Computed values

Formula	Symmetry	Case	Functional	Remark	Result
SnK₂Br₄	C2/m	-	rev-vdW-DF2	doubtful: it relaxed to a cell whose proportions differ from the given one's by over 8%	transverse speed of sound in a polycrystal 1.430 km/s; elastic Debye temperature 145.7 K
pseudowollastonite-type strontium metasilicate	-	-1.6% biaxial strain in the (100) plane	rigid-ion Morse (force field)	without LO-TO splitting	top optical phonon 1021 cm⁻¹